Simulation summary

1. tetragonal VWMoMn (P4_2/mmc): LDA density of states within about 0.2 eV of the Fermi energy 0.494 states/eV per atom
2. trigonal Mn3Fe2Pt (P3m1): SCAN (remark: not the ground state) density of states within about 0.2 eV of the Fermi energy 0.870 states/eV per atom, DOS spin polarization near EF -60.20 %, max. atomic spin moment ms 3.786 Bohr magnetons
3. tetragonal CoIn6 (P4/mmm), +2% uniaxial strain parallel to [100]: HSE density of states within about 0.2 eV of the Fermi energy 0.478 states/eV per atom, strain energy per atom 2.064 meV atom⁻¹, uniaxial tensile stress (negative in compression) 1.268 GPa
4. hexagonal hafnium lead carbide (P6_3/mmc): OFR2 density of states within about 0.2 eV of the Fermi energy 0.381 states/eV per atom
5. tetragonal CuInSn (P4mm), at a pressure of 1 GPa: WC density of states within about 0.2 eV of the Fermi energy 0.409 states/eV per atom
6. cubic WCo7 (Fm-3m), +2% equibiaxial strain in (001): HSE density of states within about 0.2 eV of the Fermi energy 0.455 states/eV per atom, DOS spin polarization near EF 51.25 %, max. atomic spin moment ms 1.903 Bohr magnetons
7. hexagonal TlSb2 (P6/mmm), same cell size and shape as TlBi2: GGA-PBEsol density of states within about 0.2 eV of the Fermi energy 0.520 states/eV per atom
8. VIr2Zn (P4/mmm): vdW-DF-cx density of states within about 0.2 eV of the Fermi energy 0.744 states/eV per atom, average band velocity magnitude at EF 4.951 10⁵ m/s
9. orthorhombic PdAg2Se (Cmcm): r²SCAN density of states within about 0.2 eV of the Fermi energy 0.122 states/eV per atom
10. tetragonal Cu2YMnSe4 (I-42m): AM05 density of states within about 0.2 eV of the Fermi energy 0.520 states/eV per atom, DOS spin polarization near EF 98.80 %, max. atomic spin moment ms 3.716 Bohr magnetons
11. Ti2Cu3 (P4/nmm), +3.38% shear strain between [100] and [001]: GGA-PBEsol density of states within about 0.2 eV of the Fermi energy 0.486 states/eV per atom, DOS spin polarization near EF -4.48 %, max. atomic spin moment ms 0.236 Bohr magnetons, strain energy per atom 4.251 meV atom⁻¹, τ 3.018 GPa
12. rhombohedral PbSiC3 (R3m): rMS-RPBEl density of states within about 0.2 eV of the Fermi energy 0.251 states/eV per atom